Simulation summary

[DFT-LDA] Al4Ir2NiRh (P4mm), neutral antisite Ir on the Ni sublattice, 32-atom host supercell, chemical potentials taken from the elemental phases (remark: doubtful: it includes the strain energy of another functional's geometry): defect formation energy = -0.60 eV
[LAK] Ca5Ge3 (I4/mcm), neutral interstitial He atom, Ge-rich environment, 32 atoms per supercell (remark: doubtful: it includes the strain energy of another functional's geometry): defect formation energy = 0.41 eV